DFT results

At the rev-vdW-DF2 level, the band of the bend of OH bonded to Si (mixed with the Si-O stretch of OH bonded to Si; bend of OH bonded to B; the highest in wavenumber of 3 such; 2 modes per cell) at the reacting site before the step B-O-H* + HfCl4 → B-O-HfCl3* + HCl (earlier: BCl3 binds at O-H and loses Cl as HCl, then H2O replaces the grafted group's Cl with OH, releasing HCl (twice)) on hydroxylated α-cristobalite SiO2(101) (single silanols, 4.9 OH/nm²) (1.6 nm² cell) (remark: such values missed their lab check in r2SCAN+rVV10) shows a harmonic wavenumber (intensity-weighted mean) of 975 cm-1.